First-principles data

| Formula | Symmetry | Functional | Result |
|---|---|---|---|
| ordered Hf0.5Zr0.5S2 | P3m1, #156 | r2SCAN+D3(BJ) | second-order elastic constant C13 9.38 GPa; second-order elastic constant C33 36.32 GPa; second-order elastic constant C44 7.02 GPa; Poisson's ratio (Voigt–Reuss–Hill average) 0.246 |
| OP2Si2 | Cmc2_1, #36 | TPSS | harmonic average of the effective mass of holes over crystal directions 0.853 mₑ |